Calculated properties

We ran PBEsol on InTi3 (space group #139) (remark: doubtful) and found that its c-axis resistivity scaling figure of merit (ρ_0λ) is 38.64 10⁻¹⁶ Ω m².
When BaSrBiSbO6 (space group Cm) is calculated with PBEsol (remark: doubtful: the cell and its end members may not have kept one structure), the excess enthalpy over a mechanical mixture of C2/m Ba2BiSbO6 and C2/m Sr2BiSbO6 is 6.163 meV per atom.
We ran r2SCAN+SOC on Ga3BNAs3 (space group #8) and found that its formation energy is -0.1 eV per atom.
We ran r2SCAN on ZnNi2Cu3 (space group P6/mmm) and found that its density of electronic states g(E) within roughly 0.2 eV on either side of the Fermi level is 0.470 states/eV per atom.
When Sn3PdSr (space group #42) is calculated with rMS-RPBEl, the density of electronic states g(E) within roughly 0.4 eV on either side of the Fermi level is 0.342 states/eV per atom.
We ran r2SCAN+SOC on Zn3Hf (space group #221) and found that its density of electronic states g(E) within roughly 0.2 eV on either side of the Fermi level is 0.583 states/eV per atom.
We ran r2SCAN+D3(BJ) on AgPd3Al3 (space group Imm2) and found that its formation energy is -0.6 eV per atom.
We ran GFN1-xTB (tight binding) on In8NP7 (space group #115) (remark: without LO-TO splitting) and found that its top zone-centre optical mode is 379 cm^-1.